First-principles data

cubic boron nitride, hydrogen–carbon complex (Hᵢ–C_B), charge -2, atom: N with 1 C at 1.47 Å and 3 B at 1.51 to 1.62 Å, 1.5 Å from the defect by r2SCAN ΔSCF (remark: such values missed their lab check) → core-level N 1s binding-energy shift (relative to the perfect crystal) -0.69 eV, initial-state part of the N 1s shift (relative to the perfect crystal) -0.60 eV, final-state (screening) part of the N 1s shift (relative to the perfect crystal) -0.09 eV